Computed values

crystal & space group & case & theory & result \\
\hline
Mg$_{23}$Sr$_6$ & Fm$\bar{3}$m, cubic & (110) surface plane, terminated by 2 Sr over half a layer of Mg and 2 Mg & r²SCAN & displacement of surface strontium atoms away from the middle of the slab -0.04 Å \\
actinium chloride (AcCl$_3$) & P6$_3$/m, hexagonal & (10$\bar{1}$0) surface plane, terminated by Cl over Cl and Ac & r²SCAN+rVV10 & displacement of surface chlorine atoms away from the middle of the slab 0.03 Å \\
Mn$_2$O$_{14}$P$_4$Si & C2/c, monoclinic & (001) surface plane, terminated by O over O and P & r²SCAN+U & displacement of surface oxygen atoms away from the middle of the slab -0.08 Å \\
Ba$_{19}$In$_9$N$_9$ & C2/m, monoclinic & (100) surface plane, terminated by half a layer of Ba over BaIn$_3$ & r²SCAN+rVV10 & displacement of surface barium atoms away from the middle of the slab -0.02 Å \\
Nb$_2$Pt$_3$ & Immm, orthorhombic & (110) surface plane, terminated by Nb$_2$Pt$_3$ over Nb$_2$Pt$_3$ & r²SCAN & displacement of surface niobium atoms away from the middle of the slab -0.07 Å; displacement of surface platinum atoms away from the middle of the slab -0.03 Å \\
MoFe2B4 & Immm & (001) surface, ending in Fe over B & r²SCAN & displacement of surface iron atoms away from the middle of the slab -0.02 Å \\
CeClTe & Pnma, orthorhombic & (001) surface plane, terminated by Cl over Ce & r²SCAN+rVV10 & displacement of surface chlorine atoms away from the middle of the slab -0.13 Å \\
PtSc$_2$ & Pnma, orthorhombic & (101) surface plane, terminated by Pt over Sc & r²SCAN & displacement of surface platinum atoms away from the middle of the slab -0.39 Å \\